{"compound": "fluorinated (-111) facet of m-HfO2 (θ_F = 18.3 nm⁻²)", "system": "Cl atom (bonded to Al; one of 2 alike) of intact adsorbed AlCl3, coverage 0.76 per nm²", "method": "HSE06 ΔSCF on r²SCAN+rVV10 geometries", "remark": "its lab check passed, but had no case like this; the surface is metastable, as it has a lower form; a bond of the surface opens", "binding energy E_b of the chlorine 2p3/2 level with respect to the vacuum level of the surface without adsorbates (calibrated to one measured line) [eV]": 205.78}
{"compound": "silicon (100) surface in the 2×1 reconstruction with one chlorine atom bonded to each dimer atom", "system": "surface Cl atom (bonded to Ti of the adsorbate; 2.8 Å above the adsorbate-free surface's top heavy atom) beside reacted TiI4 (split into ClI3Ti (with Cl from the slab, with no bond to the surface) and I (on Si)), coverage 0.85 per nm²", "method": "r²SCAN ΔSCF on r²SCAN+rVV10 geometries", "remark": "its lab check passed, but had no case like this; other products may be lower", "binding energy E_b of the chlorine 2p3/2 level with respect to the vacuum level of the surface without adsorbates (calibrated to one measured line) [eV]": 204.55}
{"compound": "fluorinated wurtzite ZnO(0001), with 5.6 bridging F per nm²", "system": "Cl atom (bonded to 3 Zn of the surface) of reacted SiMe3Cl (split into C3H9FSi (with F from the slab, with no bond to the surface) and Cl (on Zn)), coverage 0.92 per nm²", "method": "r²SCAN ΔSCF on r²SCAN+rVV10 geometries", "remark": "its lab check passed, but had no case like this; the slab has an unscreened polarization field; the slab's own field lowers the top's lines by roughly 0.2 eV against the substrate's; other products may be lower", "binding energy E_b of the chlorine 2p3/2 level with respect to the vacuum level of the surface without adsorbates (calibrated to one measured line) [eV]": 204.30}
{"compound": "bare W(110)", "system": "Cl atom (bonded to Ta) of intact adsorbed TaCl5, coverage 0.88 per nm²", "method": "PBEsol ΔSCF on r²SCAN+rVV10 geometries", "remark": "its lab check passed, but had no case like this; partly dissociated, with a bond stretched by over 18%; at best metastable, as a reacted form is lower; a charge-transfer final state, so the main line may lie higher", "Cl 2p3/2 core-level binding energy relative to E_F (calibrated against one experimental peak) [eV]": 198.35}